Compound	System	Theory	Remark	Zn 1s binding energy shift in the initial-state approximation, relative to the Zn mean in the pristine film [eV]	Initial-state ΔBE(Zn 1s) vs. the same atom without the defect [eV]
InGaZnO4 in the amorphous phase	Zn atom (bonded to 4 O; 3.43 Å from the defect) at interstitial H (charge +1; as a hydroxyl; nearest metals Ga at 2.5 Å, Ga at 2.6 Å, In at 2.6 Å, Ga at 2.9 Å and Zn at 3.1 Å)	r²SCAN	not checked against measurements; a learned potential made the glass; without the cell's charged background, about 0.2 eV higher per unit of positive charge; with the core hole its sign may differ	0.06	0.16